Computed values

Q: What does PW91 give for MgSiAs2 (R-3m)?
A: The average DOS within approximately ±0.2 eV of the Fermi level is 0.407 states/eV per atom and the average electron speed at the Fermi level is 6.428 10⁵ m/s.

Q: What does AM05 give for TiTaN2 (P4/mmm) ((001) in-plane biaxial strain of +3%, no out-of-plane cell relaxation)?
A: The average DOS within approximately ±0.2 eV of the Fermi level is 0.468 states/eV per atom, the energy relative to the unstrained structure is 41.64 meV per atom and the average in-plane stress (tensile positive) is 21.17 GPa.

Q: What does RPBE+SOC give for Sn4Ge3 (C2/m) (at 6 GPa) (remark: doubtful)?
A: The average DOS within approximately ±0.2 eV of the Fermi level is 0.459 states/eV per atom.

Task: estimate the rev-vdW-DF2 result for PbZrNAs (P3m1).
Answer: average DOS within approximately ±0.2 eV of the Fermi level 0.418 states/eV per atom and average electron speed at the Fermi level 6.866 10⁵ m/s

Task: estimate the PBE result for MnPtGa (P63/mmc) ((0001) in-plane biaxial strain of -2.4%, no out-of-plane cell relaxation).
Answer: average DOS within approximately ±0.2 eV of the Fermi level 0.493 states/eV per atom, spin polarisation near the Fermi level -36.81 % and maximum local spin moment 3.077 μ_B

Q: What does optB86b-vdW give for LiGa (Fd-3m)?
A: The average DOS within approximately ±0.2 eV of the Fermi level is 0.175 states/eV per atom and the average electron speed at the Fermi level is 5.358 10⁵ m/s.

Q: What does PBE give for PtCoSi2 (Pmc21)?
A: The average DOS within approximately ±0.2 eV of the Fermi level is 0.240 states/eV per atom, the Voigt–Reuss–Hill shear modulus is 95.46 GPa and the Hill-averaged Young's modulus is 244.7 GPa.

Q: What does PBE give for Ir2NiGe2Si (P3m1) (using the Co2NiGe2Si cell parameters)?
A: The average DOS within approximately ±0.2 eV of the Fermi level is 0.249 states/eV per atom.

Task: estimate the optB88-vdW result for ThCr2Si2-type BaFe2As2 (-1.6% uniaxial deformation along [001]).
Answer: average DOS within approximately ±0.2 eV of the Fermi level 0.573 states/eV per atom

Q: What does WC give for PdAuSn2 (P-3m1) (+1.5% uniaxial deformation along [0001])?
A: The average DOS within approximately ±0.2 eV of the Fermi level is 0.374 states/eV per atom and the average electron speed at the Fermi level is 8.955 10⁵ m/s.

Task: estimate the r2SCAN result for Ga-I (-1.6% uniaxial deformation along [010]).
Answer: average DOS within approximately ±0.2 eV of the Fermi level 0.202 states/eV per atom

Q: What does LDA give for HgSe (P3121) (using the HgS cell parameters) (remark: doubtful)?
A: The average DOS within approximately ±0.2 eV of the Fermi level is 0.396 states/eV per atom.